Computed values

When substitutional strontium on the gallium site in GaN (gallium mononitride) (charge +1, spin 1, about Cs symmetry, nucleus: Ga with 4 N at 1.93 to 1.95 Å, 4.64 Å from the atom with the most spin, mean of 2 alike) is calculated with r2SCAN on HSE06 geometries (remark: rough, as it's sensitive to the k-mesh; the isotropic part lacks core polarization; in a test radical the isotropic part was over 25% off the all-electron value), the ⁶⁹Ga isotropic hyperfine coupling is -7.04 MHz and the anisotropic part (A∥ − a_iso)/2 of the ⁶⁹Ga hyperfine interaction is 1.73 MHz.

When substitutional technetium on the gallium site in β-gallium sesquioxide (charge +2, spin 1, on the Ga site with 6 O at a mean 2.00 Å, about C1 symmetry, nucleus: Ga with 4 O at 1.82 to 1.87 Å, 3.39 Å from the atom with the most spin) is calculated with DD-PBE0 on HSE06 geometries (remark: the isotropic part lacks core polarization), the ⁶⁹Ga isotropic hyperfine coupling is 19.8 MHz and the anisotropic part (A∥ − a_iso)/2 of the ⁶⁹Ga hyperfine interaction is 1.96 MHz.

When substitutional manganese on the gallium site in GaAs (gallium monoarsenide) (charge 0, spin 2, about C3v symmetry, nucleus: Ga with 4 As at 2.45 to 2.46 Å, 4.0 Å from the atom with the most spin, mean of 3 alike) is calculated with DD-PBE0 on HSE06 geometries (remark: the isotropic part lacks core polarization), the ⁶⁹Ga isotropic hyperfine coupling is 17.1 MHz and the anisotropic part (A∥ − a_iso)/2 of the ⁶⁹Ga hyperfine interaction is -0.12 MHz.

When a phosphorus-on-gallium antisite defect in GaP (gallium monophosphide) (charge -1, spin 1/2, about C3v symmetry, nucleus: Ga with 4 P at 2.35 to 2.37 Å, 3.11 Å from the atom with the most spin, mean of 3 alike) is calculated with PBEsol on HSE06 geometries (remark: the isotropic part lacks core polarization), the ⁶⁹Ga isotropic hyperfine coupling is -12.3 MHz and the anisotropic part (A∥ − a_iso)/2 of the ⁶⁹Ga hyperfine interaction is -0.89 MHz.